Calculated properties

## CCHCH2CHCCCH2CO* dissociation into CH2CCCHCH2CHC* and CO* on Ir(111)
rev-vdW-DF2 results
remark: this method missed its lab check
intrinsic activation energy of the surface step, from the adsorbed reactant: 0.82 eV